Calculated properties

Task: estimate the r2SCAN result for intermetallic Pd2Au (Pnma, no. 62).
Answer: E_form -0.07 eV atom⁻¹

Task: estimate the r2SCAN result for PrRuBN (P4/nmm, no. 129).
Answer: crystal density 8.08 g/cm^3, energy above the convex hull of competing phases 4 meV atom⁻¹ and total DOS at the Fermi energy 0.45 per eV per atom

Q: What does the Bethe-Salpeter equation (on r²SCAN's bands) give for fluorite-type HgF2?
A: The lowest singlet exciton binding energy from the Bethe–Salpeter equation is 0.392 eV and the E(S1) − E(T1) is 58.0 meV.

Task: estimate the r²SCAN+rVV10 result for BaAuO2 (barium gold oxide) (P4/mmm, no. 123).
Answer: magnetic moment per atom 0.00 μ_B/atom

Q: What does r2SCAN give for KLa2Ta3O11 (P321)?
A: The crystal density is 7.39 g/cm^3 and the cohesion energy is 7.00 eV atom⁻¹.

Q: What does r2SCAN give for Ir2Te3 (iridium telluride) (Pbcn, no. 60)?
A: The crystal density is 11.33 g/cm^3, the energy above the convex hull of competing phases is 48 meV atom⁻¹, the cohesion energy is 4.47 eV atom⁻¹ and the total DOS at the Fermi energy is 0.07 per eV per atom.

Q: What does HSE06 give for BaSnTeS (P4/nmm, no. 129)?
A: The calculated band gap is 0.98 eV.

Task: estimate the r²SCAN, from the optical spectrum result for BiThTe (bismuth thorium telluride) (P4/nmm, no. 129).
Answer: plasma frequency of the conduction electrons 4.42 eV

Task: estimate the an independent-particle absorption spectrum (PBE, shifted to HSE06's gap) result for Sr2BeMoN4 (strontium beryllium molybdenum nitride) (I-4, no. 82) (gap: HSE06, wavelength: 589, thickness: 500).
Answer: calculated absorption onset relative to the band gap 0.04 eV, variation of the optical absorption onset with polarisation 0.32 eV, abs. coeff. (589 nm) 0.00 per μm, photovoltaic efficiency limit for an absorber thickness of 500 nm 2.7 % and reciprocal dispersive power 12.8

Q: What does r2SCAN give for LaAgZnAsP (P3m1)?
A: The magnetic moment per atom is 0.00 μ_B/atom.

Q: What does PBE give for SrSn2As2 (strontium tin arsenide) (R-3m, no. 166) (wavelength: 633, thickness: 10)?
A: The planar-surface αs is 50 %, the luminous transmittance T_lum at a film thickness of 10 nm is 17 % and the bandwidth of hyperbolic dispersion is 0.00 eV.

Task: estimate the r2SCAN result for Na3SbSeS3 (R3m).
Answer: crystal density 3.16 g/cm^3, energy above the convex hull of competing phases 3 meV atom⁻¹ and cohesion energy 3.07 eV atom⁻¹